First-principles data

With r2SCAN, we obtain for hexagonal AlFeLa3S7 in P6_3 a density of states effective mass for electrons of 8.4 m₀, a conduction band effective density of states Nc at 300 K of 6.1e+20 cm⁻³, an energy separation to the next conduction band of the same spin of 0.16 eV, a hole effective mass of 4.6 m₀, a hole density-of-states effective mass of 5.5 m₀ and an effective density of states for holes at T = 300 K of 3.2e+20 cm⁻³.
With r2SCAN, we obtain for Sc8CTe4Se3 in R-3m a distance between the nearest scandium and carbon atoms of 2.35 Å, a distance between the nearest scandium and selenium atoms of 2.67 Å and a distance between the nearest scandium and tellurium atoms of 2.93 Å.